Simulation summary

We ran r2SCAN+U on the (001) surface of Sr2MnO4 (I4/mmm) (ending in O over Sr, from the bulk band edges) and found that its ionization potential is 3.90 eV.
When the orthorhombic RuSc3Si3 (001) surface (#62) (Si termination above Sc) is calculated with r2SCAN, the Si surface-atom displacement along the outward normal, referenced to the slab center is -0.26 Å.
When a neutral Sn vacancy in 1T-SnSe2 (P-3m1) (Sn-rich) is calculated with r2SCAN+rVV10 (remark: ends as Se on Sn's site beside a vacancy of Se), the formation energy is 3.04 eV.
When the monoclinic Ti2Sc2N3 (20-1) surface (#12) (Sc termination above N) is calculated with r2SCAN, the work function Φ is 3.47 eV.
When the hexagonal LaCO3F (10-10) surface (#189) (O termination above C, from the bulk band edges) is calculated with r2SCAN, the EA is 1.35 eV.
When N incorporated on the Se sublattice (N_Se) in tetragonal In2Se2S (#109) is calculated with r2SCAN+rVV10 with HSE06 band edges, the ZPL (h⁺ capture at q = -1) is 1.18 eV, the relaxation energy for hole capture in charge state -1 is 0.58 eV, the mean phonon energy ħω for hole capture at q = -1 is 21 meV, the Huang–Rhys factor (lower bound) for hole capture in the -1 charge state is 27.1, the classical barrier ΔEb for non-radiative hole capture in the -1 charge state is 0.16 eV and the PL band maximum ħω_max for radiative capture of a VBM hole in charge state -1 is 0.60 eV.
When a disordered solid solution of V3Si0.75Ir0.25 (#223) is calculated with r2SCAN, the average nearest-neighbor distance d(V–Si) is 2.62 Å and the average nearest-neighbor distance d(V–Ir) is 2.64 Å.
When a disordered solid solution of TiPt2.25Ir0.75 (#221) is calculated with r2SCAN, the average nearest-neighbor distance d(Ti–Pt) is 2.77 Å, the average nearest-neighbor distance d(Ti–Ir) is 2.73 Å, the average first-neighbour Pt–Pt interatomic distance is 2.76 Å, the average nearest-neighbor distance d(Pt–Ir) is 2.75 Å and the average first-neighbour Ir–Ir interatomic distance is 2.74 Å.
When F incorporated on the O sublattice (F_O) in orthorhombic Mo3Lu2O12 (on the 8d position, fractional coordinates 0.24, 0.32, 0.48) is calculated with r2SCAN with HSE06 band edges (remark: further charges may be stable), the unpaired electron number in the q = +1 state is 0.00 and the unpaired electron number in the q = 0 state is 1.
We ran HSE06 on the tetragonal UP4S12 (100) surface (#88) (PS termination above S, from the bulk band edges) and found that its ionization potential is 7.03 eV.
When the rhombohedral ZnB9N (10-11) surface (#166) (3 B termination above B, from the bulk band edges) is calculated with r2SCAN, the EA is 3.82 eV.
We ran r2SCAN+rVV10 with HSE06 band edges on antisite As on the In sublattice (As_In) in orthorhombic InAsS3 (#62) (remark: further charges may be stable) and found that its ZPL position for electron capture by a center of charge +1 is 1.10 eV, its Franck–Condon shift for electron capture at charge +1 is 0.35 eV, its ⟨ħω⟩ (e⁻ capture, initial q = +1) is 32 meV, its lower limit of the Huang-Rhys parameter for electron capture at q = +1 is 11.0, its classical activation energy for non-radiative electron capture by a centre of charge +1 is 0.39 eV and its Eem (radiative e⁻ capture, initial charge +1) is 0.74 eV.